Computed values

interstitial O at the coincidence interface of RuAl(110) with O-terminated α-quartz SiO2(0001), minimum-energy interstitial site, 1 solute atom/1.26 nm², supercell matching 10:6 surface cells, rotation θ = 0°, ε(SiO₂) = 1.1%, -1% by r2SCAN meta-GGA (remark: not checked against measurements; an idealized interface, with no sites tried inside the SiO2; the partner has distorted; may not be fully relaxed; the host has moments that may be an artifact; the interface was relaxed in a higher electronic state) => segregation energy from an interstitial site in bulk RuAl (negative if bound) -3.16 eV